{"formula": "monoclinic Bi2 Ca8 Ir1", "sg": "C2/m, monoclinic", "xc": "r2SCAN", "plasma energy ħω_p [eV]": 1.62, "r.m.s. Fermi speed [×10⁵ m/s]": 2.88, "figure of merit ρ0λ [×10⁻¹⁶ Ω m²]": 59.2, "minimum plasma frequency [eV]": 1.29, "ħω_p (max) [eV]": 2.03, "ρ × λ (best axis) [×10⁻¹⁶ Ω m²]": 39.5}
{"formula": "rhombohedral Hg5 S1 Te4", "sg": "R3m, rhombohedral", "xc": "r2SCAN+rVV10", "plasma energy ħω_p [eV]": 0.28, "r.m.s. Fermi speed [×10⁵ m/s]": 2.15, "minimum plasma frequency [eV]": 0.16, "ħω_p (max) [eV]": 0.32}
{"formula": "tetragonal Ir1 Mn4 V5", "sg": "P4/mmm, tetragonal", "xc": "r2SCAN", "plasma energy ħω_p [eV]": 4.03, "r.m.s. Fermi speed [×10⁵ m/s]": 3.80, "figure of merit ρ0λ [×10⁻¹⁶ Ω m²]": 13.4, "minimum plasma frequency [eV]": 3.75, "ħω_p (max) [eV]": 4.54, "ρ × λ (best axis) [×10⁻¹⁶ Ω m²]": 13.1}
{"formula": "hexagonal Mg6 Y1 Zr1", "sg": "P-6m2, hexagonal", "xc": "r2SCAN", "plasma energy ħω_p [eV]": 2.85, "r.m.s. Fermi speed [×10⁵ m/s]": 3.43, "figure of merit ρ0λ [×10⁻¹⁶ Ω m²]": 23.7, "minimum plasma frequency [eV]": 2.59, "ħω_p (max) [eV]": 2.97, "ρ × λ (best axis) [×10⁻¹⁶ Ω m²]": 23.1}
{"formula": "rhombohedral Ba2 Ga1 Pt6 Si1", "sg": "R-3m, rhombohedral", "xc": "r2SCAN", "plasma energy ħω_p [eV]": 3.31, "r.m.s. Fermi speed [×10⁵ m/s]": 4.21, "figure of merit ρ0λ [×10⁻¹⁶ Ω m²]": 23.2, "minimum plasma frequency [eV]": 1.72, "ħω_p (max) [eV]": 3.86, "ρ × λ (best axis) [×10⁻¹⁶ Ω m²]": 17.7}
{"formula": "Hf2CoCuSn2", "sg": "P3m1", "xc": "r2SCAN", "plasma energy ħω_p [eV]": 1.03, "r.m.s. Fermi speed [×10⁵ m/s]": 2.52, "figure of merit ρ0λ [×10⁻¹⁶ Ω m²]": 162, "minimum plasma frequency [eV]": 0.62, "ħω_p (max) [eV]": 1.18, "ρ × λ (best axis) [×10⁻¹⁶ Ω m²]": 135}
{"formula": "orthorhombic Sc3 Sn2 Zr1", "sg": "Cmmm, orthorhombic", "xc": "r2SCAN", "plasma energy ħω_p [eV]": 2.62, "r.m.s. Fermi speed [×10⁵ m/s]": 3.27, "figure of merit ρ0λ [×10⁻¹⁶ Ω m²]": 25.1, "minimum plasma frequency [eV]": 1.98, "ħω_p (max) [eV]": 3.05, "ρ × λ (best axis) [×10⁻¹⁶ Ω m²]": 19.9}
{"formula": "cubic P1 Pd2", "sg": "Fm-3m, cubic", "xc": "r2SCAN", "plasma energy ħω_p [eV]": 6.79, "r.m.s. Fermi speed [×10⁵ m/s]": 6.58, "figure of merit ρ0λ [×10⁻¹⁶ Ω m²]": 7.21}
{"formula": "Y4Pd15Bi", "sg": "P4/mmm", "xc": "r2SCAN", "plasma energy ħω_p [eV]": 3.37, "r.m.s. Fermi speed [×10⁵ m/s]": 5.72, "figure of merit ρ0λ [×10⁻¹⁶ Ω m²]": 26.6, "minimum plasma frequency [eV]": 2.86, "ħω_p (max) [eV]": 3.60, "ρ × λ (best axis) [×10⁻¹⁶ Ω m²]": 23.2}
{"formula": "orthorhombic Au1 Ga4 Ru1 Y2", "sg": "Amm2, orthorhombic", "xc": "r2SCAN", "plasma energy ħω_p [eV]": 3.63, "r.m.s. Fermi speed [×10⁵ m/s]": 4.18, "figure of merit ρ0λ [×10⁻¹⁶ Ω m²]": 16.6, "minimum plasma frequency [eV]": 2.73, "ħω_p (max) [eV]": 4.53, "ρ × λ (best axis) [×10⁻¹⁶ Ω m²]": 10.8}
{"formula": "triclinic Hf3 Ni7", "sg": "P-1, triclinic", "xc": "r2SCAN", "plasma energy ħω_p [eV]": 2.22, "r.m.s. Fermi speed [×10⁵ m/s]": 2.05, "figure of merit ρ0λ [×10⁻¹⁶ Ω m²]": 21.9, "minimum plasma frequency [eV]": 2.02, "ħω_p (max) [eV]": 2.48, "ρ × λ (best axis) [×10⁻¹⁶ Ω m²]": 17.3}
{"formula": "AuBi", "sg": "P63/mmc", "xc": "r2SCAN+rVV10", "plasma energy ħω_p [eV]": 8.36, "r.m.s. Fermi speed [×10⁵ m/s]": 13.1, "figure of merit ρ0λ [×10⁻¹⁶ Ω m²]": 9.70, "minimum plasma frequency [eV]": 8.14, "ħω_p (max) [eV]": 8.47, "ρ × λ (best axis) [×10⁻¹⁶ Ω m²]": 9.52}
{"formula": "tetragonal Pd6 Sn1 Te1", "sg": "P4/mmm, tetragonal", "xc": "r2SCAN", "plasma energy ħω_p [eV]": 3.75, "r.m.s. Fermi speed [×10⁵ m/s]": 3.76, "figure of merit ρ0λ [×10⁻¹⁶ Ω m²]": 14.4, "minimum plasma frequency [eV]": 3.25, "ħω_p (max) [eV]": 3.98, "ρ × λ (best axis) [×10⁻¹⁶ Ω m²]": 12.6}
{"formula": "cubic B1 C1 Mg2 Ni6", "sg": "Fm-3m, cubic", "xc": "r2SCAN", "plasma energy ħω_p [eV]": 3.36, "r.m.s. Fermi speed [×10⁵ m/s]": 2.27, "figure of merit ρ0λ [×10⁻¹⁶ Ω m²]": 13.3, "transport spin polarization Pt [%]": 25}
{"formula": "rhombohedral Ag17 Ca2", "sg": "R-3m, rhombohedral", "xc": "r2SCAN", "plasma energy ħω_p [eV]": 5.77, "r.m.s. Fermi speed [×10⁵ m/s]": 9.21, "figure of merit ρ0λ [×10⁻¹⁶ Ω m²]": 14.3, "minimum plasma frequency [eV]": 5.53, "ħω_p (max) [eV]": 6.22, "ρ × λ (best axis) [×10⁻¹⁶ Ω m²]": 12.9}
{"formula": "cubic Mo3Sb7 (molybdenum antimonide)", "sg": "Im-3m, cubic", "xc": "r2SCAN", "plasma energy ħω_p [eV]": 2.33, "r.m.s. Fermi speed [×10⁵ m/s]": 2.33, "figure of merit ρ0λ [×10⁻¹⁶ Ω m²]": 22.9}
{"formula": "orthorhombic Br6 P1 Sc4", "sg": "Pbam, orthorhombic", "xc": "r2SCAN+rVV10", "plasma energy ħω_p [eV]": 1.19, "r.m.s. Fermi speed [×10⁵ m/s]": 2.77, "figure of merit ρ0λ [×10⁻¹⁶ Ω m²]": 101, "minimum plasma frequency [eV]": 0.29, "ħω_p (max) [eV]": 2.02, "ρ × λ (best axis) [×10⁻¹⁶ Ω m²]": 35.5}
{"formula": "monoclinic Cu1 Pt6 Zn3", "sg": "P21/m, monoclinic", "xc": "r2SCAN", "plasma energy ħω_p [eV]": 3.09, "r.m.s. Fermi speed [×10⁵ m/s]": 3.10, "figure of merit ρ0λ [×10⁻¹⁶ Ω m²]": 18.7, "minimum plasma frequency [eV]": 2.55, "ħω_p (max) [eV]": 3.47, "ρ × λ (best axis) [×10⁻¹⁶ Ω m²]": 15.2}
{"formula": "tetragonal Co1 Rh1 Sc2", "sg": "P4/mmm, tetragonal", "xc": "r2SCAN", "plasma energy ħω_p [eV]": 3.42, "r.m.s. Fermi speed [×10⁵ m/s]": 5.16, "figure of merit ρ0λ [×10⁻¹⁶ Ω m²]": 24.2, "minimum plasma frequency [eV]": 3.31, "ħω_p (max) [eV]": 3.47, "ρ × λ (best axis) [×10⁻¹⁶ Ω m²]": 23.7}
{"formula": "hexagonal Ru1 Y1 Zr1", "sg": "P-62m, hexagonal", "xc": "r2SCAN", "plasma energy ħω_p [eV]": 2.36, "r.m.s. Fermi speed [×10⁵ m/s]": 2.09, "figure of merit ρ0λ [×10⁻¹⁶ Ω m²]": 19.8, "minimum plasma frequency [eV]": 2.18, "ħω_p (max) [eV]": 2.70, "ρ × λ (best axis) [×10⁻¹⁶ Ω m²]": 15.8}
{"formula": "NaCl-type lutetium bismuthide", "xc": "r2SCAN+rVV10", "plasma energy ħω_p [eV]": 2.37, "r.m.s. Fermi speed [×10⁵ m/s]": 7.45, "figure of merit ρ0λ [×10⁻¹⁶ Ω m²]": 66.9}
{"formula": "hexagonal Ca1 Cu2 Ga1", "sg": "P63/mmc, hexagonal", "xc": "r2SCAN", "plasma energy ħω_p [eV]": 6.34, "r.m.s. Fermi speed [×10⁵ m/s]": 8.87, "figure of merit ρ0λ [×10⁻¹⁶ Ω m²]": 11.5, "minimum plasma frequency [eV]": 3.29, "ħω_p (max) [eV]": 7.41, "ρ × λ (best axis) [×10⁻¹⁶ Ω m²]": 8.73}
{"formula": "ScGeSe", "sg": "P4/nmm", "xc": "r2SCAN", "plasma energy ħω_p [eV]": 5.29, "r.m.s. Fermi speed [×10⁵ m/s]": 8.08, "figure of merit ρ0λ [×10⁻¹⁶ Ω m²]": 16.6, "minimum plasma frequency [eV]": 1.41, "ħω_p (max) [eV]": 6.40, "ρ × λ (best axis) [×10⁻¹⁶ Ω m²]": 11.6}
{"formula": "monoclinic Al3 C3 Mn4 Y2", "sg": "C2/c, monoclinic", "xc": "r2SCAN", "plasma energy ħω_p [eV]": 1.89, "r.m.s. Fermi speed [×10⁵ m/s]": 2.02, "figure of merit ρ0λ [×10⁻¹⁶ Ω m²]": 30.7, "minimum plasma frequency [eV]": 1.77, "ħω_p (max) [eV]": 2.08, "ρ × λ (best axis) [×10⁻¹⁶ Ω m²]": 27.7}